Computed values

* monoclinic NaMn₃O₆ (C2/m): DFT-LDA highest spin moment of any atom 2.487 Bohr magnetons
* BaNb2O6 (Pbam), Ir substituting for Nb, 1 in 8: DFT (PBEsol) energy of substitution 8.05 eV
* tetragonal Mg₃Y₄Ir (P4/mmm), Lu_{Y} center (14-fold site), substituted fraction x = 1/16: PET-OMAD-S (machine-learned potential) energy of substitution 0.26 eV
* tetragonal RhCoNiAl (I4̄m2), Li_{Ni} center, substituted fraction x = 1/8: r2SCAN meta-GGA (remark: doubtful: the cell's symmetry or starting geometry may have kept it from a lower structure) lattice parameter a 4.098 Å, lattice parameter c 5.791 Å, ⟨d⟩ from the doped site to its 12 NNs 2.655 Å, per-atom volume change ΔV/V0 -0.850 %
* tetragonal V₇Ir (I4/mmm), Ti_{V} center (site 2 of 3), substituted fraction x = 1/28: r2SCAN meta-GGA energy of substitution 0.50 eV
* hexagonal RuAl₆Si₂ (P6̄2m): MS1 (remark: doubtful: it includes the strain energy of another functional's geometry) formation energy -0.16 eV atom⁻¹
* hexagonal Pt₂Sn₃ (P6₃/mmc), Pb_{Pt} center, 25% Pb-doped: r2SCAN meta-GGA electronic DOS in a window of about ±0.4 eV centered on the Fermi energy 0.370 states/eV per atom
* rhombohedral Fe₃IrSi₄ (R3), neutral Fe_{Ir} center, supercell of 32 atoms: HSE06 hybrid DFT electronic DOS in a window of about ±0.4 eV centered on the Fermi energy 0.202 states/eV per atom, spin polarization around the Fermi energy 2.92 %, total spin moment per cell 18.89 Bohr magnetons, highest spin moment of any atom 2.043 Bohr magnetons
* hexagonal WMoS₃Se (P6̄m2), vanadium-for-tungsten substitution (site 2 of 2), substituted fraction x = 1/6: HSE06+D3(BJ) (remark: doubtful: it includes the strain energy of another functional's geometry) energy of substitution -0.12 eV
* hexagonal ZrPtSi (P6₃mc), (101̄0)-oriented surface, 10.9-Å-thick slab: DFT (PBEsol) calculated band gap 0.00 eV
* tetragonal NbVB (I4/mmm), (001)-oriented surface, 13.0-Å-thick slab: WC electronic DOS in a window of about ±0.2 eV centered on the Fermi energy 0.773 states/eV per atom
* orthorhombic Ti₅Tl₃ (Cmmm): mTASK magnetic moment per atom 1.06 μB/atom
* tetragonal Sr₂OTe (P4/nmm): HSE06 hybrid DFT calculated maximum gap around the Fermi energy 2.839 eV, calculated energy of the lowest unoccupied state relative to the highest occupied state 2.839 eV
* monoclinic Sc₃NiZn₂ (C2/m), Pt_{Ni} center, substituted fraction x = 1/4: HSE06 hybrid DFT energy of substitution -2.07 eV
* LaCuIn (P31m): r²SCAN+SOC electronic DOS in a window of about ±0.4 eV centered on the Fermi energy 0.601 states/eV per atom
* triclinic Hg₃Zn₄Te₇ (P1), In_{Zn} center (site 2 of 4), substituted fraction x = 1/8: BLYP calculated energy of the lowest unoccupied state relative to the highest occupied state 0.000 eV